Relaxed structures from a DFT study of S on As's site at the Al core of the 30° Shockley partial in AlAs (F-43m)

They can include metastable forms and reference structures, such as a clean host or a free molecule. Learned potentials proposed many of the starting structures, and made any amorphous part.

The defect in the perfect supercell (Al288As287S, charge -1), relaxed in r2SCAN:
576
Lattice="20.8685 -19.675 0 20.8685 19.675 0 0 0 16.0646" pbc="T T T"
As 20.867 -17.218 0.002
Al 23.187 -16.397 0.001
As 16.231 -13.938 0.002
As 23.187 -13.937 0
Al 18.55 -13.118 0
Al 25.506 -13.117 -0.001
As 11.594 -10.659 0.003
As 18.55 -10.658 -0.001
Al 13.913 -9.839 0.002
Al 20.869 -9.838 0
Al 27.826 -9.838 -0.002
As 13.913 -7.379 0.001
Al 9.275 -6.559 0.002
Al 16.231 -6.558 -0.001
Al 23.187 -6.559 -0.002
Al 30.138 -6.567 0.009
As 9.275 -4.1 0.001
As 16.232 -4.099 -0.001
As 23.189 -4.1 -0.002
As 37.079 -4.108 0.005
Al 4.637 -3.28 0.002
Al 11.594 -3.28 0.001
Al 25.505 -3.278 0
Al 32.455 -3.268 0.014
As 4.638 -0.821 0.001
As 11.594 -0.82 0
As 25.505 -0.82 0
As 39.415 -0.822 0.005
Al 0.001 -0.001 0.003
Al 6.957 0 0
Al 13.912 0 -0.001
Al 20.868 0 0
Al 27.819 0.004 0.004
Al 34.786 0.006 0.013
As 6.956 2.46 -0.001
As 13.912 2.46 -0.001
As 20.869 2.459 0
As 27.824 2.459 0.003
As 34.781 2.459 0.004
Al 16.23 3.281 -0.001
Al 23.186 3.279 0.001
Al 30.141 3.277 0.005
Al 37.101 3.279 0.005
As 23.188 5.738 0.002
As 30.145 5.735 0.004
Al 11.594 6.559 -0.002
Al 18.551 6.557 0
Al 25.506 6.557 0.003
Al 32.462 6.558 0.004
As 11.594 9.023 -0.001
As 18.552 9.017 0.002
As 25.507 9.016 0.003
Al 20.871 9.835 0.003
Al 27.826 9.836 0.003
As 20.871 12.295 0.003
As 27.826 12.295 0.002
Al 16.243 13.109 0.004
Al 23.19 13.116 0.003
As 23.185 15.575 0.003
Al 19.711 -16.395 2.01
As 19.71 -13.936 2.009
As 26.665 -13.937 2.007
Al 15.072 -13.118 2.01
Al 22.029 -13.117 2.009
As 15.072 -10.659 2.01
As 22.03 -10.657 2.007
As 28.983 -10.658 2.006
Al 10.435 -9.839 2.011
Al 17.391 -9.838 2.008
Al 24.348 -9.838 2.007
As 10.435 -7.38 2.01
As 17.391 -7.378 2.007
As 24.349 -7.378 2.006
As 31.301 -7.382 2.011
Al 12.754 -6.559 2.01
Al 19.71 -6.558 2.006
Al 26.666 -6.559 2.007
Al 33.616 -6.565 2.018
As 5.796 -4.1 2.01
As 12.753 -4.1 2.009
As 19.711 -4.098 2.006
As 26.681 -4.099 1.999
As 33.63 -4.105 1.988
Al 8.115 -3.28 2.009
Al 15.072 -3.279 2.007
Al 22.03 -3.28 2.007
Al 29.001 -3.277 2.008
Al 35.947 -3.273 2.022
As 1.158 -0.821 2.01
As 8.115 -0.82 2.008
As 15.072 -0.819 2.007
As 22.029 -0.82 2.007
As 28.987 -0.823 2.006
As 35.943 -0.818 2.016
Al 3.478 -0.002 2.009
Al 10.434 0 2.008
Al 17.39 0.001 2.007
Al 24.346 0 2.009
Al 31.304 -0.014 2.009
Al 38.265 0.003 2.016
As 31.308 2.446 2.006
As 3.477 2.458 2.009
As 10.434 2.461 2.006
As 17.39 2.461 2.006
As 24.347 2.459 2.009
As 38.26 2.46 2.012
Al 5.796 3.278 2.007
Al 12.754 3.28 2.007
Al 19.71 3.278 2.008
Al 26.665 3.278 2.012
Al 33.623 3.278 2.014
As 12.753 5.742 2.006
As 19.71 5.739 2.009
As 26.666 5.737 2.011
As 33.622 5.736 2.011
Al 8.116 6.557 2.007
Al 15.07 6.566 2.002
Al 22.029 6.557 2.011
Al 28.986 6.556 2.012
As 15.068 9.032 1.999
As 22.029 9.017 2.011
As 28.985 9.015 2.011
Al 10.432 9.831 2.01
Al 17.393 9.835 2.009
Al 24.349 9.836 2.012
As 17.392 12.296 2.012
As 24.347 12.296 2.012
Al 19.713 13.115 2.01
Al 26.667 13.114 2.011
As 19.699 15.575 2.006
Al 22.023 16.395 2.009
As 20.869 -17.216 4.018
Al 23.188 -16.396 4.018
As 16.232 -13.936 4.018
As 23.188 -13.937 4.016
Al 18.551 -13.115 4.017
Al 25.506 -13.118 4.015
As 11.595 -10.659 4.019
As 18.551 -10.657 4.015
As 25.505 -10.658 4.015
Al 13.913 -9.838 4.018
Al 20.87 -9.837 4.015
Al 27.822 -9.84 4.015
As 13.913 -7.379 4.017
As 20.87 -7.377 4.014
As 27.824 -7.38 4.014
Al 9.275 -6.559 4.018
Al 16.231 -6.558 4.015
Al 23.188 -6.558 4.014
Al 30.139 -6.561 4.021
As 9.274 -4.1 4.017
As 16.233 -4.098 4.015
As 23.196 -4.099 4.013
As 30.147 -4.103 4.016
As 37.1 -4.1 4.023
Al 4.635 -3.28 4.017
Al 11.593 -3.28 4.017
Al 18.551 -3.278 4.015
Al 25.514 -3.279 4.012
Al 32.456 -3.277 4.011
As 4.637 -0.821 4.017
As 11.593 -0.82 4.016
As 18.55 -0.819 4.014
As 25.509 -0.821 4.015
As 32.467 -0.823 4.016
As 39.42 -0.82 4.021
Al 0.003 0.001 4.019
Al 6.956 -0.001 4.016
Al 13.912 0 4.015
Al 20.869 0 4.016
Al 27.825 -0.002 4.018
Al 34.783 0.005 4.024
As 6.956 2.459 4.015
As 13.912 2.461 4.015
As 20.869 2.459 4.016
As 27.828 2.456 4.018
As 34.783 2.46 4.02
Al 9.274 3.278 4.015
Al 16.229 3.283 4.013
Al 23.187 3.278 4.018
Al 30.146 3.273 4.017
Al 37.101 3.281 4.02
As 9.274 5.738 4.014
As 16.228 5.745 4.012
As 23.188 5.737 4.019
As 30.146 5.731 4.018
Al 11.592 6.556 4.015
Al 18.549 6.558 4.016
Al 25.507 6.557 4.02
Al 32.462 6.557 4.019
As 11.594 9.017 4.016
As 18.549 9.018 4.017
As 25.507 9.016 4.02
Al 13.91 9.837 4.016
Al 20.869 9.837 4.018
Al 27.826 9.834 4.02
As 13.914 12.298 4.017
As 20.868 12.297 4.019
As 27.826 12.294 4.019
Al 16.232 13.116 4.019
Al 23.187 13.116 4.019
As 23.183 15.575 4.017
Al 18.551 16.398 4.021
Al 19.711 -16.395 6.026
As 19.71 -13.936 6.025
As 26.665 -13.937 6.023
Al 15.073 -13.116 6.027
Al 22.029 -13.117 6.025
As 15.073 -10.657 6.026
As 22.028 -10.657 6.024
As 28.984 -10.659 6.022
Al 10.435 -9.84 6.028
Al 17.392 -9.837 6.023
Al 24.346 -9.838 6.023
As 10.435 -7.38 6.026
As 17.392 -7.377 6.023
As 24.347 -7.379 6.022
As 31.303 -7.381 6.024
Al 12.753 -6.56 6.026
Al 19.711 -6.557 6.023
Al 26.665 -6.559 6.022
Al 33.619 -6.56 6.022
As 5.793 -4.1 6.026
As 12.753 -4.1 6.025
As 19.715 -4.098 6.022
As 26.67 -4.1 6.023
As 33.622 -4.099 6.026
Al 8.113 -3.281 6.025
Al 15.072 -3.279 6.023
Al 22.035 -3.28 6.023
Al 28.986 -3.28 6.024
Al 35.941 -3.277 6.03
As 1.16 -0.821 6.027
As 8.114 -0.821 6.024
As 15.072 -0.819 6.023
As 22.031 -0.82 6.023
As 28.987 -0.822 6.026
As 35.944 -0.82 6.028
Al 3.479 -0.001 6.026
Al 10.434 -0.001 6.024
Al 17.39 0.002 6.022
Al 24.349 -0.002 6.024
Al 31.303 -0.001 6.025
Al 38.263 0.001 6.027
As 3.478 2.458 6.026
As 10.434 2.459 6.023
As 17.388 2.464 6.022
As 24.349 2.457 6.025
As 31.306 2.455 6.028
As 38.26 2.46 6.027
Al 5.797 3.278 6.024
Al 12.752 3.278 6.023
Al 19.709 3.279 6.024
Al 26.668 3.276 6.027
Al 33.623 3.279 6.027
As 12.753 5.738 6.023
As 19.708 5.739 6.024
As 26.667 5.735 6.027
As 33.623 5.737 6.028
Al 8.115 6.556 6.022
Al 15.071 6.559 6.023
Al 22.028 6.558 6.026
Al 28.988 6.55 6.028
As 15.071 9.02 6.023
As 22.027 9.018 6.026
As 28.986 9.011 6.028
Al 10.434 9.834 6.023
Al 17.391 9.835 6.025
Al 24.347 9.836 6.027
As 17.39 12.297 6.027
As 24.346 12.296 6.027
Al 19.711 13.116 6.028
Al 26.666 13.115 6.027
As 19.708 15.575 6.028
Al 22.028 16.395 6.027
As 20.869 -17.216 8.034
Al 23.188 -16.396 8.034
As 16.232 -13.936 8.034
As 23.187 -13.937 8.033
Al 18.551 -13.116 8.033
Al 25.505 -13.118 8.031
As 11.595 -10.66 8.035
As 18.55 -10.657 8.032
As 25.506 -10.658 8.031
Al 13.913 -9.839 8.034
Al 20.869 -9.837 8.032
Al 27.823 -9.84 8.029
As 13.913 -7.379 8.033
As 20.87 -7.378 8.031
As 27.824 -7.38 8.03
Al 9.275 -6.56 8.034
Al 16.232 -6.558 8.031
Al 23.188 -6.558 8.031
Al 30.138 -6.563 8.027
As 9.274 -4.1 8.033
As 16.233 -4.099 8.03
As 23.194 -4.099 8.032
As 30.148 -4.103 8.034
As 37.1 -4.101 8.036
Al 4.634 -3.281 8.036
Al 11.594 -3.28 8.033
Al 18.551 -3.278 8.029
Al 25.513 -3.28 8.034
Al 32.457 -3.274 8.039
As 4.636 -0.821 8.034
As 11.593 -0.82 8.032
As 18.55 -0.818 8.029
As 25.509 -0.822 8.034
As 32.467 -0.822 8.034
As 39.42 -0.82 8.035
Al 0.002 0.001 8.035
Al 6.956 -0.001 8.033
Al 13.912 0 8.031
Al 20.868 0 8.031
Al 27.825 -0.001 8.034
Al 34.782 0.004 8.031
As 6.955 2.459 8.032
As 13.912 2.46 8.032
As 20.869 2.459 8.031
As 27.827 2.455 8.037
As 34.783 2.46 8.036
Al 9.274 3.277 8.031
Al 16.229 3.282 8.032
Al 23.187 3.278 8.032
Al 30.146 3.269 8.039
Al 37.102 3.282 8.035
As 9.274 5.737 8.03
As 16.229 5.743 8.033
As 23.188 5.737 8.033
As 30.147 5.729 8.038
Al 11.592 6.556 8.031
Al 18.549 6.558 8.032
Al 25.506 6.557 8.034
Al 32.463 6.557 8.036
As 11.593 9.016 8.03
As 18.549 9.018 8.034
As 25.507 9.016 8.034
Al 13.909 9.835 8.031
Al 20.868 9.837 8.035
Al 27.826 9.835 8.034
As 13.913 12.297 8.029
As 20.868 12.296 8.036
As 27.825 12.294 8.034
Al 16.231 13.115 8.035
Al 23.187 13.116 8.036
As 23.181 15.575 8.038
Al 18.55 16.397 8.036
Al 19.711 -16.396 10.042
As 19.71 -13.937 10.041
As 26.665 -13.937 10.039
Al 15.072 -13.119 10.042
Al 22.029 -13.117 10.041
As 15.072 -10.66 10.042
As 22.029 -10.657 10.04
As 28.983 -10.658 10.037
Al 10.435 -9.84 10.043
Al 17.391 -9.838 10.04
Al 24.348 -9.838 10.039
As 10.435 -7.38 10.042
As 17.391 -7.378 10.039
As 24.348 -7.378 10.039
As 31.301 -7.382 10.036
Al 12.754 -6.559 10.042
Al 19.71 -6.558 10.038
Al 26.666 -6.559 10.037
Al 33.616 -6.566 10.03
As 5.796 -4.101 10.042
As 12.754 -4.1 10.041
As 19.711 -4.098 10.038
As 26.68 -4.1 10.045
Al 8.115 -3.28 10.041
Al 15.072 -3.279 10.039
Al 22.03 -3.28 10.038
Al 28.999 -3.277 10.042
Al 35.945 -3.273 10.035
As 1.157 -0.822 10.044
As 8.115 -0.82 10.04
As 15.072 -0.819 10.039
As 22.028 -0.82 10.039
As 28.987 -0.823 10.047
As 35.943 -0.818 10.04
Al 3.478 -0.002 10.043
Al 10.434 -0.001 10.04
Al 17.39 0.001 10.038
Al 24.346 0 10.039
Al 31.305 -0.019 10.042
Al 38.265 0.003 10.041
As 3.477 2.458 10.042
As 10.434 2.46 10.039
As 17.39 2.461 10.038
As 24.346 2.459 10.041
As 38.26 2.459 10.043
Al 5.796 3.278 10.04
Al 12.753 3.28 10.04
Al 19.709 3.278 10.039
Al 26.664 3.277 10.042
Al 33.623 3.277 10.043
As 12.753 5.741 10.04
As 19.709 5.738 10.04
As 26.666 5.736 10.043
As 33.622 5.735 10.044
Al 8.115 6.556 10.038
Al 15.07 6.563 10.042
Al 22.029 6.556 10.042
Al 28.986 6.555 10.043
As 15.067 9.029 10.045
As 22.029 9.016 10.042
As 28.985 9.014 10.043
Al 10.432 9.83 10.035
Al 17.392 9.834 10.044
Al 24.349 9.835 10.043
As 17.391 12.295 10.041
As 24.347 12.295 10.043
Al 19.712 13.114 10.044
Al 26.666 13.114 10.042
Al 22.022 16.394 10.048
As 33.63 -4.105 10.062
As 31.308 2.442 10.052
As 19.696 15.574 10.052
As 23.188 -13.938 12.049
Al 18.55 -13.118 12.05
Al 25.506 -13.117 12.048
As 18.55 -10.659 12.048
As 25.507 -10.657 12.047
Al 20.869 -9.838 12.048
Al 27.824 -9.84 12.045
As 13.913 -7.379 12.049
As 20.869 -7.379 12.047
As 27.824 -7.379 12.046
Al 9.276 -6.559 12.05
Al 16.231 -6.558 12.047
Al 23.186 -6.559 12.047
Al 30.137 -6.566 12.039
As 9.275 -4.1 12.049
As 16.232 -4.099 12.047
As 23.19 -4.1 12.046
Al 11.594 -3.28 12.049
Al 18.55 -3.279 12.046
Al 25.506 -3.277 12.046
Al 32.453 -3.281 12.041
As 11.594 -0.82 12.048
As 18.55 -0.819 12.046
As 25.505 -0.82 12.048
Al 6.956 0 12.048
Al 13.912 0 12.048
Al 20.868 0 12.047
Al 27.818 0.002 12.049
Al 34.786 0.006 12.043
As 6.956 2.46 12.048
As 13.912 2.46 12.047
As 20.868 2.459 12.048
Al 9.275 3.28 12.048
Al 16.23 3.28 12.046
Al 23.186 3.279 12.049
As 9.276 5.741 12.046
As 16.23 5.742 12.047
As 23.188 5.737 12.05
Al 11.593 6.558 12.047
Al 18.55 6.556 12.049
As 11.594 9.022 12.047
As 18.552 9.016 12.049
As 13.912 12.322 12.048
As 20.866 -17.218 12.051
Al 23.187 -16.397 12.051
As 16.231 -13.94 12.051
As 11.595 -10.66 12.051
Al 13.913 -9.838 12.05
As 30.158 -4.107 12.068
As 37.073 -4.107 12.056
Al 4.637 -3.28 12.051
As 4.637 -0.821 12.05
As 32.475 -0.838 12.071
As 39.415 -0.822 12.051
Al 0.001 -0.001 12.052
As 27.824 2.459 12.051
As 34.781 2.458 12.053
Al 30.141 3.278 12.051
Al 37.101 3.277 12.051
As 30.145 5.735 12.052
Al 25.506 6.557 12.051
Al 32.462 6.557 12.052
As 25.507 9.016 12.051
Al 13.907 9.844 12.057
Al 20.871 9.835 12.05
Al 27.826 9.835 12.051
As 20.87 12.295 12.051
As 27.826 12.295 12.05
Al 16.242 13.107 12.051
Al 23.189 13.115 12.052
As 23.185 15.574 12.052
Al 18.541 16.399 12.063
Al 19.705 -16.403 14.059
As 19.706 -13.943 14.057
As 26.669 -13.931 14.055
Al 15.073 -13.118 14.059
Al 22.026 -13.12 14.057
As 15.072 -10.659 14.058
As 22.027 -10.66 14.056
As 28.994 -10.644 14.053
Al 10.435 -9.839 14.06
Al 17.391 -9.838 14.056
Al 24.346 -9.84 14.055
As 10.435 -7.38 14.058
As 17.391 -7.378 14.055
As 24.347 -7.379 14.054
As 31.308 -7.35 14.056
Al 12.753 -6.56 14.058
Al 19.709 -6.558 14.055
Al 26.665 -6.559 14.055
Al 33.624 -6.574 14.05
As 5.796 -4.1 14.059
As 12.754 -4.1 14.057
As 19.711 -4.099 14.054
As 26.665 -4.1 14.055
S 33.624 -4.1 14.06
Al 8.116 -3.28 14.057
Al 15.072 -3.279 14.056
Al 22.029 -3.279 14.055
Al 28.974 -3.273 14.056
Al 35.959 -3.278 14.067
As 1.159 -0.821 14.059
As 8.116 -0.82 14.056
As 15.072 -0.819 14.055
As 22.027 -0.82 14.055
As 28.98 -0.818 14.058
As 35.916 -0.835 14.06
Al 3.48 0 14.058
Al 10.435 0 14.057
Al 17.39 0.001 14.054
Al 24.345 0 14.056
Al 31.293 0.006 14.058
Al 38.257 -0.017 14.06
As 38.25 2.445 14.061
As 3.48 2.46 14.057
As 10.434 2.46 14.055
As 17.39 2.461 14.055
As 24.346 2.459 14.057
As 31.303 2.458 14.06
Al 5.799 3.282 14.056
Al 12.753 3.279 14.055
Al 19.709 3.278 14.056
Al 26.664 3.279 14.059
Al 33.622 3.278 14.06
As 12.753 5.741 14.055
As 19.71 5.738 14.056
As 26.666 5.737 14.059
As 33.622 5.736 14.06
Al 8.12 6.565 14.054
Al 15.072 6.559 14.056
Al 22.03 6.556 14.058
Al 28.985 6.555 14.06
As 15.073 9.024 14.056
As 22.029 9.016 14.059
As 28.985 9.014 14.059
Al 10.448 9.845 14.056
Al 17.396 9.831 14.057
Al 24.349 9.835 14.059
As 17.396 12.293 14.059
As 24.348 12.295 14.059
Al 19.717 13.113 14.06
Al 26.667 13.115 14.059
As 19.706 15.573 14.06
Al 22.029 16.395 14.06
As 30.162 -4.107 16.044
As 32.474 -0.829 16.047
As 25.508 -10.657 16.062
As 20.869 -7.379 16.062
As 27.825 -7.378 16.062
Al 18.55 -3.279 16.063
As 18.549 -0.819 16.063
Al 9.275 3.28 16.063
As 9.276 5.741 16.062
As 16.231 5.742 16.063
Al 13.905 9.847 16.053
As 13.91 12.326 16.06
Al 18.544 16.398 16.06
